Simulation summary

Al5O3N3 (No. 25) was studied in r2SCAN meta-GGA, where its G equals 71 GPa and its Young's modulus equals 180 GPa.
SrF2 (Pnma) was studied in r2SCAN meta-GGA, where its G equals 30 GPa and its Young's modulus equals 78 GPa. As measured, SrF2 (Fm-3m) has a Young's modulus of 89 GPa. As measured, SrF2 (cubic, Fm-3m) has a shear modulus of 35 GPa (293 K, polycrystal average from single-crystal data).